Computed values

InAlPSb (P3m1) by WC -> calculated electronic band gap 0.00 eV
SnSi2Ge3 (P3m1), uniaxial strain ∥ [1-100]: +1.6% by PET-OMAD-S (machine-learned potential) -> mean atomic volume 23.7 Å³/atom